We ran PBEsol on a (101̄0)-oriented surface of TaWCo₄ (P6₃mc, hexagonal) (8.1 Å thick film) and found that its density of states within about 0.2 eV of the Fermi level is 1.444 states/eV per atom. We ran PBEsol on a (001)-oriented surface of AuAl (P4/nmm, tetragonal) (10.5 Å thick film) (remark: doubtful) and found that its density of states within about 0.2 eV of the Fermi level is 0.292 states/eV per atom.